DFT (PBE) predicts that the Mn-Fe-Ni compound MnFeNi (I4mm) has a magnetization M of 0.0 μ_B/atom.

HSE06 hybrid DFT predicts that zinc-blende manganese(II) telluride (under 3 GPa pressure) has a magnetization M of 2.5 μ_B/atom.

HSE06 hybrid DFT gives Ba<sub>2</sub>MnMoO<sub>6</sub> (barium manganese molybdenum oxide) (I4/mmm) (remark: not the ground state) a magnetization M of 0.5 μ_B/atom.

r²SCAN+rVV10 gives Cr<sub>2</sub>OSCl<sub>2</sub> (Pmm2) (lattice fixed to that of Cr<sub>2</sub>OSBr<sub>2</sub>) a magnetization M of 1.0 μ_B/atom.

DFT-LDA predicts that the Fe-Pt-Ni compound FePtNi<sub>2</sub> (Pmmm) (-2.4% (001) biaxial strain) has a magnetization M of 1.0 μ_B/atom.

r2SCAN meta-GGA predicts that the Co-Cu compound CoCu (P-6m2) has a magnetization M of 0.9 μ_B/atom.

r2SCAN meta-GGA predicts that KNaMn2O3 (P212121) has a magnetization M of 0.0 μ_B/atom.

DFT (PBEsol) gives KLiMn<sub>3</sub>O<sub>6</sub> (potassium lithium manganese oxide) (C2) a magnetization M of 0.5 μ_B/atom.

r2SCAN meta-GGA predicts that the Ni-Zn compound NiZn (P4/mmm) (lattice fixed to that of PdZn) has a magnetization M of 0.0 μ_B/atom.

DFT (PBEsol) predicts that a 2D form of VS<sub>2</sub> (vanadium disulfide) (remark: doubtful) has a magnetization M of 0.1 μ_B/atom.

PBE+U predicts that BiCoO<sub>2</sub>F<sub>2</sub> (C2/c) has a magnetization M of 0.0 μ_B/atom.

In experiments on BiFeO3 (perovskite), the saturation moment per atom is 0.01 μB (in a saturating field, 5 K, weak ferromagnetism of canted antiferromagnet, epitaxial film, SQUID magnetometry). LAK gives BiFeO3 (R3c) (remark: not the ground state) a magnetization M of 1.0 μ_B/atom.

DFT (PBE) predicts that the Fe-Co compound Fe<sub>9</sub>Co<sub>7</sub> (Pm-3m) has a magnetization M of 2.3 μ_B/atom.

WC gives the Ni-Pt-Pd compound Ni<sub>2</sub>PtPd (C2/m) (-1% (001) biaxial strain) a magnetization M of 0.5 μ_B/atom.

rSCAN gives L12 TiCo<sub>3</sub> (Pm-3m) (remark: doubtful) a magnetization M of 0.7 μ_B/atom.

DFT (PBE) gives the Mn-Co-Pt compound Mn<sub>3</sub>Co<sub>3</sub>Pt<sub>2</sub> (P4mm) (uniaxial [110] strain of +2.4%) (remark: not the ground state) a magnetization M of 2.1 μ_B/atom.